Computed values

- CuAgBaSb₂ [P4/nmm], (100) facet, 7.1 Å film: HSE density of states within about 0.2 eV of the Fermi level 0.363 states/eV per atom
- Mn [I-43m], Ag_Mn (site 4 of 4), 1 in 29: r²SCAN (remark: doubtful: the cells may be in different spin or electronic states, so their differences needn't come from the stated change) density of states within about 0.4 eV of the Fermi level 0.744 states/eV per atom, net spin moment of the cell 30.02 μB
- AlSc₅N₆ [Cmmm], (010) facet, 6.6 Å film: vdW-DF3-opt2 electron affinity 2.98 eV
- Al3B5N5P3 [P1], neutral P vacancy (next to 4 B), 32-atom cell: HSE06+D3 mean outward shift of the defect site's first shell of neighbours 0.042 Å, largest shift of a host atom 0.674 Å
- Ni₄RuFe₃Nb₄Mg₄ [P-43m]: PET-OMat-S (machine-learned potential) formation energy -0.04 eV/atom
- Zr₅Te₄ [I4/m]: r2SCAN+SOC density of states within about 0.2 eV of the Fermi level 0.591 states/eV per atom
- SnAlMn₄C₂ [P-6m2], Va_Al⁰, 32-atom cell, from the pure elements: SevenNet-l3i5 (machine-learned potential) (remark: not the ground state; doubtful: it relaxed to a cell whose proportions differ from the given one's by over 8%) formation energy 1.60 eV
- Au₃Sc [Pmmn], (100) facet, 4.8 Å film: HSE density of states within about 0.2 eV of the Fermi level 0.285 states/eV per atom
- MoVPtSe₆, Va_Se⁰ (next to 2 Mo and 1 V) in a sheet, 27-atom cell, from the pure elements: GGA-PBEsol formation energy 2.62 eV
- WRhAl2 [Cmmm]: GGA-PBEsol density of states within about 0.4 eV of the Fermi level 0.525 states/eV per atom, shear modulus (Hill average) 77.97 GPa, Young's modulus (Hill average) 207.6 GPa, Poisson's ratio (Hill average) 0.331, longitudinal speed of sound in a polycrystal 5.566 km/s, transverse speed of sound in a polycrystal 2.798 km/s
- Ni₂Co [I4₁/amd]: GGA-PBEsol density of states within about 0.4 eV of the Fermi level 1.230 states/eV per atom, spin polarisation near the Fermi level -70.29 %, shear modulus (Hill average) 117.6 GPa, Young's modulus (Hill average) 302.2 GPa, elastic constant C11 329.5 GPa, elastic constant C12 178.1 GPa
- GaIr₃La₂ [R-3m], Va_La⁰, 24-atom cell, from the pure elements: r²SCAN formation energy 2.23 eV
- Sc2PdAu [P4/mmm], Lu substituting for Sc, 1 in 16: GGA-PBEsol substitution energy 0.01 eV
- Ni₂YSiP [I4mm], (100) facet, 5.8 Å film: GGA-PBEsol work function 4.22 eV
- Ag₂Au₃Ba₃ [P2₁/m]: r²SCAN density of states within about 0.4 eV of the Fermi level 0.438 states/eV per atom
- Ga₂In₄SbP₅ [C2/m]: HSE calculated band gap 0.00 eV